Computed values

[HSE06-D3(BJ)//r²SCAN+rVV10] OH-covered amorphous SiO2 (4.1 nm⁻²), etch step (*O)2SiF2 + HCl(g) → (*O)SiClF2 + *OH (HCl breaking the Si-O back bond; once the site has reacted with 1 HF), Si site with initial d(Si–F) = 1.57, 1.58 Å and d(Si–O) = 1.59, 1.61 Å, 1.45 nm² supercell (remark: not checked against measurements; one patch of a glass that a learned potential made; one site of one small amorphous model; the surface is metastable, as it has a lower form): energy of adsorption before the reaction step (negative if bound) = -0.45 eV, product energy with respect to the separated reactants = -0.03 eV, reaction energy from the separated reactants to the product, at the best site found = -0.11 eV
[rev-vdW-DF2//r²SCAN+rVV10] Si(100)-2×1 saturated with coadsorbed NH2 and H (one pair per dimer, all NH2 on one side of the row), reaction N-H* + GaMe3 → N-GaMe2* + CH4 (first ligand exchange), computational cell spanning 1.18 nm^2 (remark: not checked against measurements): energy change on reactant adsorption (adsorbed minus separated) = -0.91 eV, net energy change from isolated reactants to isolated products = -1.37 eV, relative energy of the adsorbed product state before desorption (separated reactants = 0) = -1.54 eV, energy of desorption of the volatile reaction product = 0.17 eV